{"formula": "monoclinic ordered NbAs0.5P0.5", "sg": "Cm", "case": "hafnium at the niobium position (site 3 of 6), 8.33% Hf doping", "xc": "optB88-vdW", "average DOS within approximately ±0.4 eV of the Fermi level [states/eV per atom]": 0.441}
{"formula": "Y4SnPTe2", "sg": "P2/m", "xc": "DFT (LDA)", "average DOS within approximately ±0.4 eV of the Fermi level [states/eV per atom]": 0.315}
{"formula": "La2Pt4Al3Sn", "sg": "P-4m2", "case": "neutral La-on-Al antisite (4-fold site), 30-atom cell", "xc": "rev-vdW-DF2", "average DOS within approximately ±0.4 eV of the Fermi level [states/eV per atom]": 0.573}
{"formula": "tetragonal ScTi2Al4", "sg": "I4/mmm", "case": "zirconium at the titanium position, 1/8 substitution", "xc": "DFT-HSE06", "average DOS within approximately ±0.4 eV of the Fermi level [states/eV per atom]": 0.621}
{"formula": "NbRh7", "sg": "Fm-3m", "xc": "DFT-HSE06", "average DOS within approximately ±0.4 eV of the Fermi level [states/eV per atom]": 0.750}
{"formula": "cubic AgAl7", "sg": "Fm-3m", "xc": "WC", "average DOS within approximately ±0.4 eV of the Fermi level [states/eV per atom]": 0.358}
{"formula": "cubic ordered PuSb0.75P0.25", "sg": "Pm-3m", "xc": "DFT-PBEsol", "average DOS within approximately ±0.4 eV of the Fermi level [states/eV per atom]": 3.420, "spin polarization around the Fermi energy [%]": 95.67, "Voigt–Reuss–Hill shear modulus [GPa]": 37.21, "VRH-averaged elastic modulus E [GPa]": 94.47, "maximum spin magnetic moment on a single atom [μB]": 4.791, "energy of mixing ΔE_mix (reference states: PuSb and PuP, both in space group Fm-3m) [meV per atom]": 96.91}
{"formula": "tetragonal HfZr6N7", "sg": "I4/mmm", "case": "oxygen at the nitrogen position (site 2 of 4), 14.3% O doping", "xc": "DFT-PBEsol", "average DOS within approximately ±0.4 eV of the Fermi level [states/eV per atom]": 0.341}
{"formula": "L12 TiCo3", "sg": "Pm-3m", "xc": "DFT-PBEsol", "remark": "doubtful: the cells may be in different spin or electronic states, so their differences needn't come from the stated change", "average DOS within approximately ±0.4 eV of the Fermi level [states/eV per atom]": 1.354, "spin polarization around the Fermi energy [%]": -13.67, "maximum spin magnetic moment on a single atom [μB]": 0.265}
{"formula": "orthorhombic Hf3TiIn", "sg": "Cmcm", "case": "tantalum at the hafnium position (site 2 of 3), 16.7% Ta doping", "xc": "r²SCAN+rVV10", "average DOS within approximately ±0.4 eV of the Fermi level [states/eV per atom]": 0.885}
{"formula": "hexagonal Y4ZnN3", "sg": "P63/mmc", "case": "neutral yttrium-on-zinc antisite defect, 48 atoms/cell", "xc": "DFT-r2SCAN", "average DOS within approximately ±0.4 eV of the Fermi level [states/eV per atom]": 0.422}
{"formula": "monoclinic InAl5N4P2", "sg": "Cm", "case": "neutral aluminum vacancy (site 1 of 5), 36 atoms/cell", "xc": "DFT-HSE06", "average DOS within approximately ±0.4 eV of the Fermi level [states/eV per atom]": 0.037}